## Mn3OCl5 [P-1]
r2SCAN+U+rVV10 results
⟨q$_{Bader}$⟩(Mn): 1.54 e
⟨q$_{Bader}$⟩(O): -1.16 e
⟨q$_{Bader}$⟩(Cl): -0.69 e

## Er$_{3}$Ni$_{6}$Si$_{2}$ [Im$\bar{3}$m, cubic]
r2SCAN results
⟨q$_{Bader}$⟩(Er): 1.41 e
⟨q$_{Bader}$⟩(Ni): -0.54 e
⟨q$_{Bader}$⟩(Si): -0.41 e

## Fr$_{2}$K$_{5}$O$_{2}$Br$_{3}$ [I4/mmm, tetragonal]
r2SCAN+rVV10 results
⟨q$_{Bader}$⟩(Fr): 0.79 e
⟨q$_{Bader}$⟩(K): 0.80 e
⟨q$_{Bader}$⟩(O): -1.51 e
⟨q$_{Bader}$⟩(Br): -0.85 e

## Ba2Sc3Sn4 [P21/c]
r2SCAN results
⟨q$_{Bader}$⟩(Ba): 1.15 e
⟨q$_{Bader}$⟩(Sc): 1.44 e
⟨q$_{Bader}$⟩(Sn): -1.66 e

## LaRh$_{6}$GeSi$_{3}$ [P$\bar{6}$m2, hexagonal]
r2SCAN results
⟨q$_{Bader}$⟩(La): 1.58 e
⟨q$_{Bader}$⟩(Rh): -0.60 e
⟨q$_{Bader}$⟩(Ge): 0.46 e
⟨q$_{Bader}$⟩(Si): 0.52 e

## Sr$_{2}$CaNpN$_{4}$ [Fmm2, orthorhombic]
r2SCAN results
⟨q$_{Bader}$⟩(Sr): 1.44 e
⟨q$_{Bader}$⟩(Ca): 1.46 e
⟨q$_{Bader}$⟩(Np): 2.24 e
⟨q$_{Bader}$⟩(N): -1.64 e

## MnInF5 [Immm]
r2SCAN+U results
⟨q$_{Bader}$⟩(Mn): 1.68 e
⟨q$_{Bader}$⟩(In): 2.24 e
⟨q$_{Bader}$⟩(F): -0.78 e

## Ag6ZnIn3 [P21/m]
r2SCAN results
⟨q$_{Bader}$⟩(Ag): -0.20 e
⟨q$_{Bader}$⟩(Zn): 0.24 e
⟨q$_{Bader}$⟩(In): 0.31 e

## ZrRhIn$_{2}$ [I4/mmm, tetragonal]
r2SCAN results
⟨q$_{Bader}$⟩(Zr): 1.46 e
⟨q$_{Bader}$⟩(Rh): -1.05 e
⟨q$_{Bader}$⟩(In): -0.21 e

## C15 YbRh$_{2}$
r2SCAN results
⟨q$_{Bader}$⟩(Yb): 1.44 e
⟨q$_{Bader}$⟩(Rh): -0.72 e

## MgCd$_{4}$Te$_{5}$ [R3m, rhombohedral]
r2SCAN+rVV10 results
⟨q$_{Bader}$⟩(Mg): 1.60 e
⟨q$_{Bader}$⟩(Cd): 0.61 e
⟨q$_{Bader}$⟩(Te): -0.81 e

## Mg$_{4}$Rh$_{5}$Ga [P4/mmm, tetragonal]
r2SCAN results
⟨q$_{Bader}$⟩(Mg): 1.59 e
⟨q$_{Bader}$⟩(Rh): -1.39 e
⟨q$_{Bader}$⟩(Ga): 0.60 e

## Na7NbP4 [Pmn21]
r2SCAN results
⟨q$_{Bader}$⟩(Na): 0.81 e
⟨q$_{Bader}$⟩(Nb): 1.41 e
⟨q$_{Bader}$⟩(P): -1.77 e

## Sr$_{2}$MgCl$_{6}$ [P2$_{1}$/c, monoclinic]
r2SCAN+rVV10 results
⟨q$_{Bader}$⟩(Sr): 1.65 e
⟨q$_{Bader}$⟩(Mg): 1.73 e
⟨q$_{Bader}$⟩(Cl): -0.84 e

## AgSeO4 [#62]
r2SCAN results
⟨q$_{Bader}$⟩(Ag): 1.18 e
⟨q$_{Bader}$⟩(Se): 2.93 e
⟨q$_{Bader}$⟩(O): -1.03 e

## Hg2CdGeF6 [#12]
r2SCAN+rVV10 results
⟨q$_{Bader}$⟩(Hg): 0.25 e
⟨q$_{Bader}$⟩(Cd): 1.25 e
⟨q$_{Bader}$⟩(Ge): 2.79 e
⟨q$_{Bader}$⟩(F): -0.76 e